DFT results

compound & system & theory & shortest Sc-O bond length (center to ligand) [angstrom] & longest Sc-O bond length, centre to ligand [angstrom] & partial charge on the central Sc from IAO population analysis [e] & Bader partial charge on the Sc centre [e] \\
\hline
gaseous Sc(thd)3 & thd: 2,2,6,6-tetramethyl-3,5-heptanedionato & PBE0-D3(BJ) & 2.072 & 2.086 & 1.46 & 2.21 \\